Computed values

Crystal	Symmetry	Case	Method	Valence band maximum below the vacuum level [eV]	measured
RbIn₃S₅(001)	P2/m	half a layer of Rb termination above S, from the bulk band edges	r²SCAN+rVV10	5.35	-
CaNb(PO₄)₂(11-1)	C2/m	half a layer of CaO₂ termination above O, from the bulk band edges	r²SCAN	5.41	-
Cu₃In₃SiSe₈(110)	P-4	Cu₂In₂Se₄ termination above 2 Se, from the bulk band edges	r²SCAN+rVV10	5.46	-
kagome-staircase nickel orthovanadate(010)	-	half a layer of NiO₂ termination above NiVO₂, from the bulk band edges	HSE06	7.32	-
Mn₃Fe₄V₆O₂₄(001)	P-1	half a layer of O termination above Fe, from the bulk band edges	r²SCAN+U	6.43	-
VRuAs(311)	F-43m	V termination above As, from the bulk band edges	HSE06	5.14	-
Cd₂TeSe(100)	P-4m2	CdSe termination above CdTe, from the bulk band edges	r²SCAN+rVV10	5.62	-
tellurium-I(11-20)	-	Te termination above 2 Te, from the bulk band edges	r²SCAN+rVV10	4.86	Te (P3121): ionisation energy = 4.9 eV (sum of gap and electron affinity)